Simulation summary

La5Ca (space group C2/m) by r2SCAN meta-GGA → ΔE_f 0.01 eV atom⁻¹
Ta2SrSi4O14 (space group Amm2) by HSEsol → ΔE_f -3.06 eV atom⁻¹
InCsTe2 (space group I-42d) by r2SCAN+rVV10 → ΔE_f -0.86 eV atom⁻¹
ZnCdSc2 (space group Fm-3m) by r2SCAN meta-GGA → ΔE_f -0.34 eV atom⁻¹
mercury (space group Immm) by r2SCAN meta-GGA → ΔE_f -0.01 eV atom⁻¹
InSc3Te6 (space group R3) by r2SCAN meta-GGA → ΔE_f -1.13 eV atom⁻¹
Zr6AsS4 (space group P-62m) by r2SCAN meta-GGA → ΔE_f -1.43 eV atom⁻¹
Mn2TiO6 (space group P1) by r2SCAN+U → ΔE_f -2.30 eV atom⁻¹
Hf3B4O12 (space group I-43d) by r2SCAN meta-GGA → ΔE_f -2.94 eV atom⁻¹
In5CuK4Se10 (space group Cc) by r2SCAN meta-GGA → ΔE_f -0.97 eV atom⁻¹
BAs3O6 (space group P21) by r2SCAN meta-GGA → ΔE_f -1.54 eV atom⁻¹
GaInZnCd2As2Se2S (space group Cm) by r2SCAN meta-GGA → ΔE_f -0.62 eV atom⁻¹